Formula & Symmetry & System & Functional & Remark & Q at fixed vacancy concentration [eV] \\
\hline
dipalladium silicide (Pd$_{2}$Si) & P-62m & Ni diffusion via vacancies, substitutional on the Pd site, paired with V_Pd & PBEsol on r²SCAN geometries & the same calculation in r2SCAN missed its lab check & 1.32 \\
hafnium(IV) carbide (HfC) & Fm-3m & Nb diffusion via vacancies, substitutional on the Hf site, paired with V_Hf & PBEsol on r²SCAN geometries & the same calculation in r2SCAN missed its lab check & 6.03 \\
Al1 Os1 & Pm-3m & Zr diffusion via vacancies, substitutional on the Al site, paired with V_Al & RPBE on r²SCAN geometries & the same calculation in r2SCAN missed its lab check; an upper bound & 3.51 \\
dinickel silicide (Ni$_{2}$Si) & Pnma & La diffusion via vacancies, substitutional on the Ni site, paired with a Ni vacancy, b < a < c setting & RPBE on r²SCAN geometries & the same calculation in r2SCAN missed its lab check; the whole cell distorts, so it may depend on the cell's size & 0.62 \\
ditantalum carbide (Ta$_{2}$C) & P-3m1 & Ca diffusion via vacancies, substitutional on the Ta site, paired with V_Ta & r²SCAN & this method missed its lab check & 2.94 \\
zirconium(IV) carbide (ZrC) & Fm-3m & Si diffusion via vacancies, substitutional on the Zr site, paired with V_Zr & r²SCAN & this method missed its lab check; a lower path may be missing & 1.91 \\
NbN & P-6m2 & Ag migration by the vacancy mechanism, on Nb's site, paired with a vacancy of Nb & PBEsol on r²SCAN geometries & the same calculation in r2SCAN missed its lab check & 2.15 \\
Ti2AlN & P63/mmc & In migration by the vacancy mechanism, on Al's site, paired with a vacancy of Al & r²SCAN & this method missed its lab check & 0.61 \\